Ti2HfVGe2 (P-4m2) was studied in PET-MAD-S 1.6 (machine-learned potential), where its E_form equals -0.54 eV atom⁻¹.
Within hybrid DFT (HSE06), CdHgTe2 (Pmn21) is found to have an E_form of -0.40 eV atom⁻¹.